* WSi₂ contact on GaSb(110): r2SCAN with HSE06 band edges (remark: this method failed a lab check: a barrier's change between two contacts on one III–V crystal; this method failed a lab check: a barrier's change between two nitrides or other such compounds on Si or Ge) electron Schottky barrier 0.26 eV, hole Schottky barrier 0.27 eV
* HfSiO₄–crystalline Ti₃W interface, with 2 O/nm² at the interface: r²SCAN (remark: a learned potential made the glass) work function Φ of the detached electrode 4.152 eV, unrelaxed work of separation 2.544 J/m²
* pyrochlore Bi₂Ir₂O₇(110)/rhombohedral RbErO₂(101̄4) interface: r2SCAN+rVV10 (remark: this method failed a lab check: work of separation) work of separation 1.26 J/m²
* VGe₂ contact on c-BN(001): r2SCAN with HSE06 band edges (remark: this method failed its lab check) electron Schottky barrier 3.10 eV, hole Schottky barrier 2.68 eV